Calculated properties

Formula, Space group, System, Theory, Remark, Result
CrPd3, Fmmm, "neutral Pd vacancy (site 1 of 3), 32-atom cell", HSE, -, density of states within about 0.4 eV of the Fermi level 0.525 states/eV per atom; spin polarisation near the Fermi level -19.09 %; net spin moment of the cell 1.994 μB; largest spin moment on one atom 3.722 μB
NbTe4, C2/c, "Ba_Nb center, substituted fraction x = 1/6", HSE, -, calculated gap between filled and empty levels 0.000 eV
Cs2F4O2Os, C2/m, "V_O^0 center, 36-atom simulation cell", r²SCAN, -, net spin moment of the cell 2 μB
In4SSe3, P2/m, "sheet, 1 monolayer", DFT-LDA, -, mean electron mass 0.18 m_e
BaNiO8Se2, R-3, "N_O center (3-fold site), substituted fraction x = 1/32", PBEsol+DMFT, -, largest lasting moment of a d shell in the paramagnet 1.865 μB; largest instantaneous moment of a d shell 1.903 μB
Si3CO8, C2, -, r²SCAN, -, calculated band gap 6.84 eV
F6Li2Pt, P4_2/mnm, -, PET-MAD-S 1.6 (machine-learned potential), -, energy of formation -2.37 eV/atom
SrB2F8, C2/m, "Si substituting for B, 1 in 8", DFT-LDA, -, net spin moment of the cell 1 μB; largest spin moment on one atom 0.583 μB
Br4HgPb2, C2/m, -, HSE, -, calculated smallest direct gap 2.079 eV
GeSi, C2, "(100) face, H-terminated 3.5 Å slab", HSE, -, ionization energy 6.42 eV
PtS2Se2Sn, -, "V_Se^0 center (next to 1 Pt and 2 Sn) in a sheet, 36-atom simulation cell", HSE, doubtful, electron affinity 4.32 eV
V4WRu, P4/mmm, -, r²SCAN, -, volume 13.6 Å³/atom
CuRhScSi2, I-4m2, "(100) face, 5.7 Å thick film", HSE, doubtful: it includes the strain energy of another functional's geometry, surface energy 1.90 J/m2
AsLi9Sb2, Immm, -, MACE-MPA-0 (machine-learned potential), -, energy of formation -0.65 eV/atom
CaCu9Cd2, -, "(100) film, about 8 Å thick, with Ag for the outermost Cd", GGA-PBEsol, -, mean distance to the nearest neighbour 2.502 Å; height between the outermost atoms 6.920 Å; distance from a replaced site to the nearest atom of the rest of the film 2.701 Å
GeNi4Sb3Y2, P-4m2, "As_Sb center (4-fold site), substituted fraction x = 1/12", HSE, -, substitution energy -0.63 eV